Simulation summary

We ran r2SCAN+rVV10 on Cs2(HTe)(SeH) (Pm) and found that its calculated Eg is 2.78 eV.
When Rb3KBr4 (Pm-3m) is calculated with HSE, the calculated Eg is 5.54 eV.
We ran HSE on Ba3Pd4Sb4 (C2/m) and found that its calculated Eg is 0.00 eV.
When Hf2ZrCu4Si4 (Immm) is calculated with HSE, the calculated Eg is 0.00 eV.